First-principles data

| crystal | symmetry | system | method | result | measured |
|---|---|---|---|---|---|
| strontium palladium selenide Sr2PdSe | R-3m | - | r2SCAN meta-GGA | volumetric mass density 4.92 g/cm3; ΔE vs. competing phases 133 meV atom⁻¹; E_coh per atom 3.91 eV atom⁻¹ | - |
| Cu11EuO16P3Si | Cm | - | r2SCAN meta-GGA | volumetric mass density 5.18 g/cm3; ΔE vs. competing phases 167 meV atom⁻¹; E_coh per atom 4.74 eV atom⁻¹ | - |
| tantalum vanadium silicide Ta4VSi3 | I4/mcm | - | DFT (PBEsol) | volumetric mass density 11.93 g/cm3; ΔE vs. competing phases 34 meV atom⁻¹; electronic density of states at the Fermi level N(EF) 0.45 per eV per atom | - |
| BaAl2Se4 | I-4 | - | r2SCAN+rVV10 | volumetric mass density 4.11 g/cm3; ΔE vs. competing phases 72 meV atom⁻¹; E_coh per atom 4.38 eV atom⁻¹ | BaAl2Se4 (P4/nnc): density = 4.18 g/cm³ (directly measured density) |
| KBa7Sc4Nb4O24 | P-43m | - | r2SCAN meta-GGA | volumetric mass density 5.76 g/cm3; ΔE vs. competing phases 19 meV atom⁻¹; E_coh per atom 6.43 eV atom⁻¹; electronic density of states at the Fermi level N(EF) 0.36 per eV per atom | - |
| TbHoIn2O6 | Pmc21 | - | r2SCAN meta-GGA | volumetric mass density 8.36 g/cm3; ΔE vs. competing phases 41 meV atom⁻¹ | - |
| perovskite praseodymium chromite | - | - | r2SCAN+U | volumetric mass density 6.85 g/cm3; ΔE vs. competing phases -128 meV atom⁻¹ | density = 6.949 g/cm³ (perovskite, from unit-cell volume) |
| AsCdLiS3Sr3 | R3m | - | r2SCAN meta-GGA | volumetric mass density 4.02 g/cm3; ΔE vs. competing phases 31 meV atom⁻¹; E_coh per atom 4.00 eV atom⁻¹ | - |
| Cl2NTa | C2/m | - | r2SCAN+rVV10 | volumetric mass density 5.29 g/cm3; ΔE vs. competing phases 3 meV atom⁻¹; E_coh per atom 5.46 eV atom⁻¹ | - |
| lead tin oxide PbSn9O20 | Cmmm | - | r2SCAN+rVV10 | volumetric mass density 7.25 g/cm3; ΔE vs. competing phases 4 meV atom⁻¹; E_coh per atom 4.90 eV atom⁻¹ | - |
| vanadium chromium boride V2CrB6 | P6/mmm | - | revTPSS | volumetric mass density 5.28 g/cm3; electronic density of states at the Fermi level N(EF) 0.45 per eV per atom | - |
| SiTa4Te4 | P4/m | treated as non-magnetic | r2SCAN+rVV10 | volumetric mass density 7.90 g/cm3; E_coh per atom 5.91 eV atom⁻¹; electronic density of states at the Fermi level N(EF) 0.094 per eV per atom | - |
| Ti-Ru-Al compound TiRu3Al2 | P-3m1 | - | revTPSS | volumetric mass density 8.26 g/cm3; electronic density of states at the Fermi level N(EF) 0.71 per eV per atom | - |
| B2CHgKN | Cm | - | r2SCAN+rVV10 | volumetric mass density 4.33 g/cm3; ΔE vs. competing phases 152 meV atom⁻¹; E_coh per atom 4.94 eV atom⁻¹; electronic density of states at the Fermi level N(EF) 0.25 per eV per atom | - |
| rhodium niobium oxide RhNbO4 | I4_1md | - | r2SCAN meta-GGA | volumetric mass density 6.41 g/cm3; ΔE vs. competing phases 12 meV atom⁻¹; E_coh per atom 5.94 eV atom⁻¹ | - |
| zirconium technetium carbide Zr2Tc2C3 | C2/m | - | PBE0 | volumetric mass density 7.85 g/cm3; ΔE vs. competing phases 4 meV atom⁻¹ | - |
| Al11H2KO18 | R-3m | - | r2SCAN meta-GGA | volumetric mass density 3.30 g/cm3; ΔE vs. competing phases 20 meV atom⁻¹; E_coh per atom 6.04 eV atom⁻¹ | - |
| titanium tungsten boride TiW2B4 | Immm | - | r2SCAN meta-GGA | volumetric mass density 11.41 g/cm3; ΔE vs. competing phases 8 meV atom⁻¹; E_coh per atom 7.17 eV atom⁻¹; electronic density of states at the Fermi level N(EF) 0.30 per eV per atom | - |
| Ca-W-Ru-Os compound CaW4Ru45Os6 | P-6m2 | - | r2SCAN meta-GGA | volumetric mass density 13.83 g/cm3; ΔE vs. competing phases 61 meV atom⁻¹; E_coh per atom 6.50 eV atom⁻¹; electronic density of states at the Fermi level N(EF) 0.86 per eV per atom | - |
| BaPbSeTe | P4mm | - | r2SCAN+rVV10 | volumetric mass density 6.24 g/cm3; ΔE vs. competing phases 35 meV atom⁻¹; E_coh per atom 4.04 eV atom⁻¹ | - |
| lithium thorium bismuth telluride Li4Th2Bi2Te3 | R-3m | - | r2SCAN+D4 | volumetric mass density 6.45 g/cm3; ΔE vs. competing phases 87 meV atom⁻¹ | - |
| titanium gold nitride Ti4Au6N3 | R-3m | - | r2SCAN meta-GGA | volumetric mass density 13.08 g/cm3; ΔE vs. competing phases 23 meV atom⁻¹; E_coh per atom 5.12 eV atom⁻¹; electronic density of states at the Fermi level N(EF) 0.40 per eV per atom | - |
| neodymium indate | R3c | - | r2SCAN meta-GGA | volumetric mass density 7.22 g/cm3; ΔE vs. competing phases 39 meV atom⁻¹ | - |
| scandium tantalum carbide ScTaC2 | Pnma | - | r2SCAN meta-GGA | volumetric mass density 8.30 g/cm3; ΔE vs. competing phases 242 meV atom⁻¹; E_coh per atom 7.37 eV atom⁻¹; electronic density of states at the Fermi level N(EF) 0.23 per eV per atom | - |